Simulation summary

adsorbed CCH$_{2}$CH$_{2}$CCCHCHC on Ru(0001) by rev-vdW-DF2 => shortest C–Ru bond length between adsorbate and surface 2.00 Å, largest C-C bond length inside the adsorbate 1.55 Å